We ran DD-r2SCANH with spin-orbit coupling on CsI$_2$O$_5$F (Cm) and found that its theoretical band-gap energy is 5.10 eV. When lithium stannate (Li$_2$SnO$_3$) (C2/m) is calculated with HSE06, the theoretical band-gap energy is 5.10 eV.